First-principles data

Calculations on the third transition state in the aqueous cleavage of the Ti-O bond of Ti(OSiH3)2(OH)-OSiH3 (a cluster model of a silicate of Ti) by HF2⁻ (3 further explicit waters, etchant at 1 mol/L, a path on which the metal first binds the new group; at this point: H transfer) with B3LYP-D4/C-PCM yield an interatomic distance r(Ti-O) for the bond to the departing group of 2.074 angstrom and an imaginary frequency magnitude of 292 1/cm.
With B3LYP-D4/C-PCM, we obtain for Ti-O acid hydrolysis TS with H3O⁺ in water, Ti(OH)3-OTi(OH)3 cluster model of TiO2 (6 further explicit waters, etchant at 1 mol/L, hydrolysis; at this point: Ti-O breaks) an interatomic distance r(Ti-O) for the bond to the departing group of 2.967 angstrom and an imaginary frequency magnitude of 53 1/cm.